compound & space group & case & functional & remark & result \\
\hline
PtNbS2Se2 & Pm & at 3 GPa & HSE06+D3(BJ) & - & electronic density of states near the Fermi level (within about 0.2 eV) 0.302 states/eV per atom \\
Mn3Pt & Pm-3n & - & DFT-PBEsol & not the ground state & ρ_calc 12.73 g/cm^3; average distance from each atom to its closest neighbor 2.340 Å; a 4.545 Å; average Mn-site bond length (14 nearest neighbors) 2.641 Å \\
wolframite-type nickel(II) molybdate & P2/c & at 10 GPa & PBEsol+U & - & magnetic moment per atom 0.33 μB/atom \\
Hf3Ba4O10 & I4/mmm & uniaxial [001] strain of -2% & DFT-r2SCAN & - & strain-induced change in total energy 4.896 meV per atom; uniaxial normal stress (compression negative) -4.999 GPa \\
Mg2TaTi3C2 & P3m1 & - & RPA@r2SCAN & - & enthalpy of formation -0.45 eV atom⁻¹ \\
Pb2ZnWO6 (lead zinc tungstate) & I4/m & at 12 GPa & DFT-HSE06 & - & a 5.481 Å; c-axis length 7.974 Å; ρ_calc 10.53 g/cm^3; average distance from each atom to its closest neighbor 2.044 Å; distance from tungsten to the closest atom in its first coordination shell 1.897 Å; distance from W to its farthest first-shell neighbor 1.908 Å \\
Tl2NbBr6 & C2/m & - & DFT-r2SCAN & - & enthalpy of formation -1.15 eV atom⁻¹ \\
WCdZnCaO6 & R3 & - & B3PW91 & - & absorption edge at α = 10 μm⁻¹ 4.916 eV; 589 nm reflectivity 12.36 %; refractive index n (λ = 589 nm) 2.084; imaginary part of the refractive index at 589 nm 0.000; refractive index n (λ = 193 nm) 1.961; imaginary part of the refractive index at 193 nm 1.558 \\
Cd2Ag3AsO6 & C2/m & - & DFT-PBEsol & - & compression modulus 117 GPa \\
AgNiCo8 & P3m1 & - & OFR2 & - & magnetic moment per atom 1.41 μB/atom \\
Mg3SnSe2Te2 & R3m & - & DFT-PBEsol & doubtful: the gap is so narrow that the bands may be inverted & directionally averaged hole effective mass (harmonic mean) 0.480 m_e \\
Ag3HfRh8 & P3m1 & - & DFT-PBEsol & - & electronic density of states near the Fermi level (within about 0.4 eV) 1.020 states/eV per atom; G_VRH 60.14 GPa; E_Hill 164.8 GPa; single-crystal elastic constant C11 328.1 GPa; single-crystal elastic constant C12 169.3 GPa; single-crystal elastic constant C13 145.3 GPa \\